First-principles data

| Compound | Symmetry | System | Method | Remark | Result |
|---|---|---|---|---|---|
| a free-standing (100) film of 6 cation layers cut from polar orthorhombic (Pca21) ZrO2 | - | polar axis c, with 1 H2O taken up on each face per 26 Å² cell | LDA on r2SCAN+rVV10 geometries | not checked against measurements | formation energy relative to monoclinic P21/c bulk and gas-phase H2O at 0 K 113.0 meV per cation; E_rel of the parent crystal (reference: bulk monoclinic P21/c) 40.1 meV per cation |
| amorphous TiO2 | - | reaction Ti-O + H2 → Ti-H + H-O of one molecule with one Ti-O bond, at one 2.22 Å bond picked as typical, with the attacked Ti bonded to 6 O, and the leaving O to 4 Ti at angles of 101°, 109° and 141° to the bond | rev-vdW-DF2 on r2SCAN+rVV10 geometries | not checked against measurements; a learned potential made the glass; the search is unsure in glasses with a metal; includes a lasting rearrangement of the glass | reactant complex energy with respect to the isolated molecule and the empty glass 0.29 eV |
| alpha-quartz SiO2 | P3221 | interstitial H, net spin 0 μB at charge +1 and 1 μB at charge 0 | HISS | one charge is never the lowest (negative U); one vibration describes it poorly; from an extrapolated curve; such values missed their lab check | Huang–Rhys factor on the q = 0 potential energy surface, starting from the q = +1 structure 120 |
| CCO adsorbate on W(110) | - | - | rev-vdW-DF2 | - | nearest surface W distance from adsorbate C 2.04 Å; nearest surface W distance from adsorbate O 2.19 Å; intramolecular C–C bond length of the adsorbed species 1.38 Å; C-O bond length of the adsorbed species 1.29 Å |